When ScTi2Ni4Ge4 [Immm, orthorhombic] is calculated with r²SCAN, the abs. cross section per particle volume (small sphere in water, 400–700 nm) is 13 μm²/μm³ and the abs. cross section per particle volume (small sphere in water, 700–1350 nm) is 3.8 μm²/μm³.

We ran r2SCAN+rVV10 on TlBeGaBr4 [P21/m] and found that its hole effective mass at 5° from the normal to the bc plane is 0.63 m0, its effective mass of holes at 5° to the c-axis is 2.2 m0 and its b-axis hole mass mh,b is 3.2 m0.

We ran r2SCAN+rVV10 on Ba4AgBi8 [Pmm2] and found that its ΔHf is -0.7 eV atom⁻¹.

When BaPd5Si2 [Immm, orthorhombic] is calculated with r²SCAN, the rigidity modulus is 39.9 GPa, the E is 105 GPa, the Poisson's coefficient ν is 0.32, the crystal density is 8.35 g/cm^3, the inverse volume compressibility is 91.6 GPa and the universal anisotropy factor AU is 0.56.

We ran r²SCAN on Ta3Cu [Cmmm, orthorhombic] and found that its ΔHf is 0.1 eV atom⁻¹.

We ran r²SCAN on LaNi3Pt2 [P6/mmm, hexagonal] and found that its magnitude of the Ni quadrupole coupling constant is 6.60 MHz and its highest Ni NQR frequency is 3.52 MHz.

We ran r2SCAN+U shifted to the HSE06 gap on NiAu2AlO6 [C2/c, monoclinic] and found that its calculated optical absorption onset relative to Eg is 0.04 eV, its direct absorption edge (α = 10 μm⁻¹) is 2.59 eV, its direct contribution to the absorption coefficient at 589 nm is 0.00 per μm and its ideal solar cell efficiency for a 0.5 μm thick absorber with direct absorption only is 15.3 %.

We ran r²SCAN on TiNbMn2 [P4/mmm, tetragonal] and found that its real part of the dielectric function at 633 nm is 17 and its imaginary part of the dielectric function at 633 nm is 30.

When Sc3Sb [Pmmn, orthorhombic] is calculated with r²SCAN, the ΔHf is -0.6 eV atom⁻¹.

We ran r²SCAN on Cu2GaS3 [Imm2, orthorhombic] and found that its hyperbolic window width is 0.01 eV and its mean ε2 over 800–2500 nm (interband only, no Drude term) is 5.5.

We ran r2SCAN+U on Ca5Cr3O12 [Pnma, orthorhombic] and found that its average Bader volume of Ca is 12.1 Å3, its average Bader volume of Cr is 7.9 Å3 and its average Bader volume of O is 15.9 Å3.

When C12H20Cl2N2OPt [P-1, triclinic] is calculated with HSE, the calculated smallest direct band-gap energy Eg,dir is 4.20 eV, the calculated fundamental gap including spin–orbit effects is 4.15 eV and the calculated minimum direct band gap with spin-orbit coupling is 4.16 eV.